Calculated properties

We ran HISS on an interstitial O atom close to the interface between SiO2 and 4H-SiC(1-100) (depth of 0.1 Å in amorphous SiO2 from interface 2, 3 Si neighbor(s) in charge state +2, 2 Si neighbor(s) in charge state -2) (remark: one site in one model; includes a wider rearrangement of the stack; the defect moves or rebonds away from this site; its depth differs with its charge; the same calculation in HSE06 missed its lab check) and found that its transition level above valence band of 4H-SiC (+2/+1) is 1.05 eV.